DFT results

DFT (PBEsol) predicts that KNa2Au3AsP [R3m] has a transverse sound velocity v_t of the polycrystalline aggregate of 1.474 km/s and a Debye temperature (elastic) of 172.6 K.
PET-OMat-S (machine-learned potential) predicts that In3TeSeS2 [P-1] has a transverse sound velocity v_t of the polycrystalline aggregate of 1.958 km/s and a Debye temperature (elastic) of 218.4 K.
SevenNet-l3i5 (machine-learned potential) gives SrPbCuO2F2 [Cmcm] a transverse sound velocity v_t of the polycrystalline aggregate of 2.274 km/s and a Debye temperature (elastic) of 306.8 K.
r2SCAN meta-GGA predicts that SnGe4CSi2 [P1] has a transverse sound velocity v_t of the polycrystalline aggregate of 3.607 km/s and a Debye temperature (elastic) of 438.2 K.
PET-MAD-S 1.6 (machine-learned potential) predicts that Pd10InHgSe2 [I4/mmm] has a transverse sound velocity v_t of the polycrystalline aggregate of 1.878 km/s and a Debye temperature (elastic) of 247.1 K.
MACE-MPA-0 (machine-learned potential) gives ZrNbFe2P2 [Pmn21] a transverse sound velocity v_t of the polycrystalline aggregate of 3.924 km/s and a Debye temperature (elastic) of 549.5 K.
rigid-ion Morse (force field) gives Mg8SiGe3O16 [Pm] a transverse sound velocity v_t of the polycrystalline aggregate of 3.690 km/s and a Debye temperature (elastic) of 551.8 K.
r2SCAN meta-GGA predicts that BeCdGe2As4 [I-4] has a transverse sound velocity v_t of the polycrystalline aggregate of 2.823 km/s and a Debye temperature (elastic) of 330.5 K.
PET-OMat-S (machine-learned potential) gives MgLi2SiSe2S2 [C2] a transverse sound velocity v_t of the polycrystalline aggregate of 2.627 km/s and a Debye temperature (elastic) of 311.5 K.
DFT (PBEsol) gives ScBi2AlO6 [P21/c] a transverse sound velocity v_t of the polycrystalline aggregate of 3.091 km/s and a Debye temperature (elastic) of 451.5 K.
HSE06 hybrid DFT gives Ta4VMo [I4/mmm] a transverse sound velocity v_t of the polycrystalline aggregate of 1.649 km/s and a Debye temperature (elastic) of 217.4 K.
DFT (PBEsol) predicts that GaSn2As [I-42d] has a transverse sound velocity v_t of the polycrystalline aggregate of 2.159 km/s and a Debye temperature (elastic) of 233.4 K.